Computed values

r²SCAN+rVV10 run on amorphous SiO2 with 4.1 OH per nm², reaction [C11H19O2]* + Ru(tmm)(CO)3 → [C11H19O2]Ru(tmm)(CO)2* + CO (Ru(tmm)(CO)3 = tricarbonyl(trimethylenemethane)ruthenium) at a full inhibitor layer of 2,2,6,6-tetramethyl-3,5-heptanedione (enol) (bound by Hthd + OH* → C11H19O2* + H2O; 1.4 per nm²), 1.45 nm² cell (remark: an unconfirmed saddle; one patch of a glass that a learned potential made; the reference layer relaxed to a lower form; the slab has a lower form) finished: Bader charge of the reacting O atom at the transition state = -1.18 e, Bader charge of the reacting Ru atom at the transition state = 0.93 e, Bader charge of the reacting C atom at the transition state = 1.15 e
r²SCAN+rVV10 run on Cu2O(100) model of the Cu native oxide, with 5.6 bridging OH sites per nm², reaction O-H* + HfCl4 → O-HfCl3* + HCl, 1.43 nm² cell finished: Bader charge of the reacting O atom at the transition state = -1.22 e, Bader charge of the reacting H atom at the transition state = 0.40 e, Bader charge of the reacting Hf atom at the transition state = 2.52 e, Bader charge of the reacting Cl atom at the transition state = -0.40 e
r²SCAN+rVV10 run on hydroxylated α-Al2O3(0001), with 15.3 bridging OH per nm², reaction O-H* + O-AlEt2* → (O)2AlEt* + C2H6 (later ligand exchange; following O-H* + AlEt3 → O-AlEt2* + C2H6; the grafted Al is bonded to one O and one OH of the surface), 1.37 nm² cell finished: Bader charge of the reacting O atom at the transition state = -1.57 e, Bader charge of the reacting H atom at the transition state = 0.41 e, Bader charge of the reacting Al atom at the transition state = 2.50 e, Bader charge of the reacting C atom at the transition state = -0.52 e
r²SCAN+rVV10 run on a-HfO2 with an OH site density of 6.7 sites/nm², reaction O-H* + HfCp(NMe2)3 → O-Hf(C5H5)(NMe2)2* + HNMe2 (HfCp(NMe2)3 = (cyclopentadienyl)tris(dimethylamido)hafnium) at a full inhibitor layer of 3-hexyne (bound by hexyne + H* → C6H11*; 2.5 per nm²), less one molecule per cell,, 1.19 nm² cell (remark: one patch of a glass that a learned potential made) finished: Bader charge of the reacting O atom at the transition state = -1.33 e, Bader charge of the reacting H atom at the transition state = 0.57 e, Bader charge of the reacting Hf atom at the transition state = 2.34 e, Bader charge of the reacting N atom at the transition state = -1.23 e
r²SCAN+rVV10 run on amorphous Si3N4 with 4.3 NH2 and 4.3 NH per nm², reaction [C4H10O3Si]H* + HfCp(NMe2)3 → [C4H10O3Si]Hf(C5H5)(NMe2)2* + HNMe2 (HfCp(NMe2)3 = (cyclopentadienyl)tris(dimethylamido)hafnium) at a full inhibitor layer of butyltrihydroxysilane (bound by Si(nBu)(OH)3 + NH2* → SiC4H11O3* + NH3; 3.4 per nm²), less one molecule per cell,, 1.16 nm² cell (remark: one patch of a glass that a learned potential made; the reference layer relaxed to a lower form; the slab has a lower form) finished: Bader charge of the reacting O atom at the transition state = -1.52 e, Bader charge of the reacting H atom at the transition state = 0.58 e, Bader charge of the reacting Hf atom at the transition state = 2.35 e, Bader charge of the reacting N atom at the transition state = -1.25 e
r²SCAN+rVV10 run on clean Ru(0001), reaction [C2H3O2]* + Ru(tmm)(CO)3 → [C2H3O2]Ru(tmm)(CO)2* + CO (Ru(tmm)(CO)3 = tricarbonyl(trimethylenemethane)ruthenium) at a full inhibitor layer of acetic acid (bound by AcOH → C2H3O2* + ½ H2; 7.6 per nm²), less one molecule per cell,, 1.57 nm² cell (remark: an unconfirmed saddle) finished: Bader charge of the reacting O atom at the transition state = -1.24 e, Bader charge of the reacting Ru atom at the transition state = 0.91 e, Bader charge of the reacting C atom at the transition state = 1.11 e
r²SCAN+rVV10 run on bare Mo(110), reaction MoOCl4 → MoCl4* + O* at a full inhibitor layer of butanal (bound by butanal → C4H7O* + ½ H2; 5.9 per nm²), 1.54 nm² cell (remark: an unconfirmed saddle; its electronic state is in doubt) finished: Bader charge of the reacting O atom at the transition state = -1.01 e
r²SCAN+rVV10 run on a-Ta2O5 with an OH site density of 4.7 sites/nm², reaction O-H* + Ru(EtCp)2 → O-Ru(EtCp)* + EtCpH (Ru(EtCp)2 = bis(ethylcyclopentadienyl)ruthenium) at a full inhibitor layer of (dimethylamino)trimethylsilane (bound by SiMe3(NMe2) + H* → SiC3H9* + C2H7N; 3.9 per nm²), less one molecule per cell,, 1.27 nm² cell (remark: one patch of a glass that a learned potential made; the slab has a lower form) finished: Bader charge of the reacting O atom at the transition state = -1.13 e, Bader charge of the reacting H atom at the transition state = 0.10 e, Bader charge of the reacting Ru atom at the transition state = 0.79 e, Bader charge of the reacting C atom at the transition state = -0.01 e
r²SCAN+rVV10 run on bare wurtzite ZnO(10-10), reaction HfCl3* → HfCl2* + Cl* (further dissociation; following HfCl4 → HfCl3* + Cl*; the grafted Hf is bonded to three O of the surface), 1.34 nm² cell finished: Bader charge of the reacting O atom at the transition state = -1.28 e, Bader charge of the reacting Hf atom at the transition state = 2.57 e, Bader charge of the reacting Cl atom at the transition state = -0.65 e
r²SCAN+rVV10 run on bare m-ZrO2(001) surface, etch step *Zr + *OH + HF(g) → *Zr-F + H2O(g) (HF turning OH into H2O; once the site has reacted with 1 HF), 1.07 nm² cell (remark: the surface is metastable, as it has a lower form) finished: Bader charge of the reacting O atom at the transition state = -1.31 e, Bader charge of the reacting F atom at the transition state = -0.74 e, Bader charge of the reacting H atom at the transition state = 0.68 e
r²SCAN+rVV10 run on clean TiN(100), reaction [C2H3O2]* + Mo(cht)(CO)3 → [C2H3O2]Mo(cht)(CO)2* + CO (Mo(cht)(CO)3 = tricarbonyl(cycloheptatriene)molybdenum) at a full inhibitor layer of acetic acid (bound by AcOH → C2H3O2* + ½ H2; 5.6 per nm²), less one molecule per cell,, 1.78 nm² cell (remark: a spectator ligand has slipped on or left its metal; an unconfirmed saddle) finished: Bader charge of the reacting O atom at the transition state = -1.27 e, Bader charge of the reacting Mo atom at the transition state = 1.47 e, Bader charge of the reacting C atom at the transition state = 1.19 e
r²SCAN+rVV10 run on a-TiO2 with an OH site density of 4.1 sites/nm², reaction O-[C3H9Si]* + Ru(EtCp)2 → O-Ru(EtCp)* + [C3H9Si]EtCp (Ru(EtCp)2 = bis(ethylcyclopentadienyl)ruthenium) at a full inhibitor layer of (dimethylamino)trimethylsilane (bound by SiMe3(NMe2) + H* → SiC3H9* + C2H7N; 3.4 per nm²), 1.46 nm² cell (remark: one patch of a glass that a learned potential made) finished: Bader charge of the reacting O atom at the transition state = -1.21 e, Bader charge of the reacting Si atom at the transition state = 2.90 e, Bader charge of the reacting Ru atom at the transition state = 0.84 e, Bader charge of the reacting C atom at the transition state = -0.48 e
r²SCAN+rVV10 run on bare MgO(100), etch step *Mg + *OH + HBr(g) → *Mg-Br + H2O(g) (HBr turning OH into H2O; once the site has reacted with 1 HBr), 1.41 nm² cell (remark: charges from the smooth valence density) finished: Bader charge of the reacting O atom at the transition state = -1.45 e, Bader charge of the reacting Br atom at the transition state = -0.57 e, Bader charge of the reacting H atom at the transition state = 0.41 e